Computed values

[r2SCAN] elpasolite Rb2NaNiF6: density of electronic states g(E) within roughly 0.2 eV on either side of the Fermi level = 0.477 states/eV per atom, spin polarisation near the Fermi level = 100 %, maximum local spin moment = 0.959 Bohr magnetons
[r2SCAN] sodium scandium gallium nitride (Na3Sc3Ga2N6) (space group P-6, No. 174), biaxial ε_∥ = -0.8%, (0001) plane: strain-induced change in total energy = 1.105 meV/atom, mean in-plane normal stress in the tension-positive convention = -1.539 GPa
[HSE06] NpSn3 intermetallic (space group Pm-3m, No. 221), biaxial ε_∥ = +3%, (001) plane: density of electronic states g(E) within roughly 0.4 eV on either side of the Fermi level = 0.518 states/eV per atom, maximum local spin moment = 3.923 Bohr magnetons; vs experimental value: unstrained NpSn3 (AuCu3 type, Pm-3m): ordered moment 0.3 μB (for Np, Mössbauer resonance)
[HSE06] Li2HgSiSSe3 (space group Cm), Cm order with 50% unlike pairs: E − E(Cm order, 67% unlike pairs) = 5.992 meV/atom